First-principles data

crystal  space group  theory  result
ThZr2F12  C2/m  r²SCAN  electron density of states mass 3.2 m_e; effective density of conduction states at 300 K 1.4e+20 per cm³; distance to the next conduction band 0.18 eV; hole mass 18 m_e; hole density of states mass 21 m_e; effective density of valence states at 300 K 2.5e+21 per cm³
FeInO3  Pnma  r2SCAN+U  electron density of states mass 0.31 m_e; effective density of conduction states at 300 K 4.3e+18 per cm³; distance to the next conduction band of its spin 0.39 eV; hole mass 1.3 m_e; hole density of states mass 2.3 m_e; effective density of valence states at 300 K 8.7e+19 per cm³